| Crystal | Symmetry | Theory | Result |
|---|---|---|---|
| CuGa2PS2 | I-4m2 | r2SCAN+rVV10 | density 4.35 g/cm³; energy above competing phases 19 meV/atom; cohesive energy 3.94 eV/atom |
| orthorhombic SrZr3CS5 | #38 | r2SCAN | density 4.35 g/cm³; energy above competing phases 73 meV/atom; cohesive energy 5.88 eV/atom; states at Fermi level 0.15 per eV per atom |